HCl adsorbed on hydroxylated MgO(111), with 13.1 bridging OH per nm², adsorbed as the whole molecule, 1.09 per square nanometre; r2SCAN+rVV10 (remark: not checked against measurements; at best metastable, as a reacted form is lower in r2SCAN+rVV10); adsorption energy (negative if bound): -0.15 eV
N-doped Pca2₁ HfO2 with N substituting on 9.38% of the anion sublattice and compensating O vacancies on 4.69% of O sites, Hf32O55N6 supercell, cell shape and volume relaxed to zero stress; DFT-HSE06 (remark: not checked against measurements; the polar phase is strongly distorted); calculated band gap (counting any defect levels): 4.84 eV
amorphous Ga-Zn oxide (Ga:Zn = 1:2), Zn atom (bonded to 4 O; 3.15 Å from the defect) at an O vacancy (charge 0; the missing O was bonded to 1 Ga and 3 Zn; nearest metals Zn at 1.5 Å, Ga at 1.7 Å, Zn at 2.0 Å, Zn at 3.1 Å and Zn at 3.2 Å); LAK on r2SCAN geometries (remark: such values missed their lab check; a learned potential made the glass); quadrupole coupling C_Q of ⁶⁷Zn: -25.0 MHz
H interstitial in amorphous InGaZnO4 (cooling rate 270 K/ps), simulation cell of 168 atoms, sample ID 8; DFT-HSE06 (remark: a learned potential made the glass; not checked against measurements; the RPA puts such levels lower in energy); transition level below conduction band (+1/-1, between each charge's most stable site, counting only the hydride at -1): -0.84 eV; transition level below conduction band (+1/-1, between each charge's most stable site): -0.30 eV